ZrTiNi2Si4 (Pm) was studied in PET-OMat-S (machine-learned potential) (remark: without LO-TO splitting), where its highest zone-center phonon equals 410 cm-1. Within PW91, CuPt-type InGaP2 (+1.5% [0001] uniaxial strain) is found to have a hole mass (harmonic mean over directions) of 0.121 m_e, an energy relative to the unstrained cell of 2.020 meV/atom and a uniaxial stress, positive in tension of 1.836 GPa.